First-principles data

optPBE-vdW run on BaSr2Sc2O6 [I4/mmm], Mg substituting for Sr, 1 in 6 (remark: doubtful: it includes the strain energy of another functional's geometry) finished: ΔE_sub = 1.97 eV
r²SCAN+rVV10 run on BiNiTe [#156] (remark: doubtful: it includes the strain energy of another functional's geometry) finished: formation enthalpy = -0.17 eV per atom
GGA-PBEsol run on MoTa₃W₂, (100)-cut slab, approximately 8 Å thick, indexed in the ordered unit cell, with Ru on the outermost W sites finished: N(E) within ~0.2 eV of E_F = 0.985 states/eV per atom
GGA-PBEsol run on Ag₅Hg₄ [#139] finished: N(E) within ~0.4 eV of E_F = 0.273 states/eV per atom
PBEsol+DMFT run on LiNbO3-type magnesium titanium trioxide [#161], iron on the magnesium site, 1 out of 8 finished: largest screened d-shell local moment in the paramagnetic phase = 3.822 μB, maximum short-time (τ = 0) d-shell moment = 3.856 μB
GGA-PBEsol run on spinel nickel orthogermanate, chromium on the nickel site, 1 out of 8 finished: net spin magnetic moment per cell = 16 μB, highest spin magnetic moment among all atomic sites = 2.468 μB
r²SCAN run on Ga₂YZn₂ [#139] finished: formation enthalpy = -0.48 eV per atom
HSE06 run on GeHf₂Sb [#160], lead on the antimony site, 1 out of 13 finished: ΔE_sub = 1.73 eV
PET-MAD-S 1.6 (machine-learned potential) run on Ti3Si2 [P4/mbm] finished: formation enthalpy = -0.82 eV per atom
GGA-PBEsol run on AlRh₂Ti [#139] finished: formation enthalpy = -1.00 eV per atom
HSE06 run on Al2In4PAs5 [P1] finished: formation enthalpy = -0.45 eV per atom
vdW-DF3-opt2 run on N₃O₂Zr₈(110) slab [#12], 16.5-Å-thick slab finished: N(E) within ~0.2 eV of E_F = 0.658 states/eV per atom